Calculated properties

orthorhombic Na2TiSe2S [Pmmn]
functional: r2SCAN+rVV10
volume: 22.3 Å³ per atom

monoclinic CuSi2P2 [Cm]
functional: r²SCAN
volume: 18.1 Å³ per atom